first intermediate in the aqueous cleavage of the Si-Si bond of SiF3-Si(SiH3)(GeH3)2 (a cluster model of SiGe) by OH⁻, 3 further explicit waters, etchant at 1 mol/L, associative path; at this point: adduct by ωB97M-V/SMD//B3LYP-D4 => Si-Si Wiberg bond order (bond to the leaving group) 0.83, IAO atomic charge at the Si centre 1.70 e, net atomic charge of the leaving Si from IAO population analysis -0.20 e, Wiberg bond index of the newly formed Si–O bond 0.70
transition state in the aqueous oxidation of the Si-Si bond of SiH2(OH)-SiH3 (a cluster model of silicon) by ClO⁻, 3 further explicit waters, etchant at 1 mol/L, one-step oxidation; at this point: 2 Si-O bonds form, Si-Si breaks and O-Cl breaks by ωB97M-V/SMD//B3LYP-D4 => Si-Si Wiberg bond order (bond to the leaving group) 0.94, IAO atomic charge at the Si centre 0.86 e, net atomic charge of the leaving Si from IAO population analysis 0.32 e, Wiberg index for the partially formed Si-O bond 0.19
first transition state in the aqueous cleavage of the Si-Si bond of Si(OH)3-SiH2CH3 (a cluster model of carbon-doped silicon) by F⁻, 3 further explicit waters, etchant at 1 mol/L, associative path; at this point: Si-F forms by ωB97M-V/SMD//B3LYP-D4 => Si-Si Wiberg bond order (bond to the leaving group) 0.87, IAO atomic charge at the Si centre 1.53 e, net atomic charge of the leaving Si from IAO population analysis 0.50 e, Wiberg index for the partially formed Si-F bond 0.24
the intermediate in the aqueous oxidation of the Si-Si bond of Si(SiH3)F2-SiH3 (a cluster model of silicon) by HO2⁻, 2 further explicit waters, etchant at 1 mol/L, multistep oxidation; at this point: adduct by ωB97M-V/SMD//B3LYP-D4 => Si-Si Wiberg bond order (bond to the leaving group) 0.91, IAO atomic charge at the Si centre 1.19 e, net atomic charge of the leaving Si from IAO population analysis 0.30 e, Wiberg bond index of the newly formed Si–O bond 0.52
the first transition state in the aqueous oxidation of the Si-Si bond of SiHF-Si on an edge of a ten-atom cage cut from silicon and capped with H, as on a (100) face (a cluster model of silicon) by peracetic acid with HF, 3 further explicit waters, etchant at 1 mol/L, its parts already together, multistep oxidation; at this point: Si-O forms and H transfer by ωB97M-V/SMD//B3LYP-D4 => Si-Si Wiberg bond order (bond to the leaving group) 0.95, IAO atomic charge at the Si centre 0.77 e, net atomic charge of the leaving Si from IAO population analysis -0.01 e, Wiberg index for the partially formed Si-O bond 0.21
transition state 2 in the aqueous-phase scission of the Si-Si bond of Si(SiH3)(OH)2-SiH3, a cluster model of Si, by the HF2⁻ anion, 6 further explicit waters, etchant at 1 mol/L, associative path; at this point: Si-Si breaks by ωB97M-V/SMD//B3LYP-D4 => Si-Si Wiberg bond order (bond to the leaving group) 0.21, IAO atomic charge at the Si centre 1.49 e, net atomic charge of the leaving Si from IAO population analysis -0.24 e
first intermediate in the aqueous cleavage of the Si-Si bond of Si(SiH3)(OH)2-SiH3 (a cluster model of silicon) by water, 6 further explicit waters, in pure water, associative path; at this point: adduct by ωB97M-V/SMD//B3LYP-D4 => Si-Si Wiberg bond order (bond to the leaving group) 0.78, IAO atomic charge at the Si centre 1.18 e, net atomic charge of the leaving Si from IAO population analysis 0.18 e
second transition state in the aqueous cleavage of the Si-Si bond of SiF-Si at a corner of a ten-atom cage cut from silicon and capped with H, as on a (111) face (a cluster model of silicon) by water (helped by H3PO4), 3 further explicit waters, etchant at 1 mol/L, associative path; at this point: Si-Si breaks and 2 H transfers by ωB97M-V/SMD//B3LYP-D4 => Si-Si Wiberg bond order (bond to the leaving group) 0.11, IAO atomic charge at the Si centre 1.08 e, net atomic charge of the leaving Si from IAO population analysis -0.33 e
intermediate in the aqueous oxidation of the Si-Si bond of Si(OH)3-Si(OH)3 (a cluster model of silicon) by peracetic acid, 3 further explicit waters, etchant at 1 mol/L, multistep oxidation; at this point: adduct by ωB97M-V/SMD//B3LYP-D4 => Si-Si Wiberg bond order (bond to the leaving group) 0.75, IAO atomic charge at the Si centre 1.43 e, net atomic charge of the leaving Si from IAO population analysis 1.45 e
second transition state in the aqueous cleavage of the Si-Si bond of SiF3-Si(SiH3)2GeH3 (a cluster model of SiGe) by OH⁻, 3 further explicit waters, etchant at 1 mol/L, associative path; at this point: Si-O forms by ωB97M-V/SMD//B3LYP-D4 => Si-Si Wiberg bond order (bond to the leaving group) 0.79, IAO atomic charge at the Si centre 1.69 e, net atomic charge of the leaving Si from IAO population analysis -0.19 e, Wiberg index for the partially formed Si-O bond 0.18
third intermediate in the aqueous cleavage of the Si-Si bond of SiH(NH2)2-SiH3 (a cluster model of silicon-rich nitride) by HF, 3 further explicit waters, etchant at 1 mol/L, associative path; at this point: adduct by ωB97M-V/SMD//B3LYP-D4 => Si-Si Wiberg bond order (bond to the leaving group) 0.83, IAO atomic charge at the Si centre 1.24 e, net atomic charge of the leaving Si from IAO population analysis 0.20 e
second transition state in the aqueous cleavage of the Si-Si bond of SiH(OSiH3)2-SiH3 (a cluster model of silicon's native oxide) by OH⁻ with N(CH3)4⁺, 3 further explicit waters, etchant at 1 mol/L, its parts already together, associative path; at this point: Si-Si breaks by ωB97M-V/SMD//B3LYP-D4 => Si-Si Wiberg bond order (bond to the leaving group) 0.38, IAO atomic charge at the Si centre 1.51 e, net atomic charge of the leaving Si from IAO population analysis -0.16 e